formula & space group & case & method & theoretical energy gap [eV] & lab value \\
\hline
Li4SSe & P4/mmm & - & HSE06+D3(BJ) & 3.9 & - \\
VAlN2 & P-4m2 & - & DFT-PBEsol & 0.0 & - \\
AlCu & P63/mmc & - & DFT-r2SCAN & 0.0 & AlCu (C2/m): band gap 0 eV (metallic, no gap) \\
antifluorite K2Se & Fm-3m & at 1 GPa & DFT-HSE06 & 3.1 & - \\